First-principles data

With rev-vdW-DF2, we obtain for SnNiCuIn (#31) a formation energy per atom of 0.05 eV atom⁻¹.
Calculations on ZrSi2NbN4 (Cmmm) with DFT (PBEsol) yield a formation energy per atom of -0.55 eV atom⁻¹.
Calculations on YLuO2F2 (#160) with DFT (r2SCAN) (remark: doubtful: it includes the strain energy of another functional's geometry) yield a formation energy per atom of -4.18 eV atom⁻¹.
With DFT (r2SCAN), we obtain for Al2LuYO6 (#146) a formation energy per atom of -3.44 eV atom⁻¹.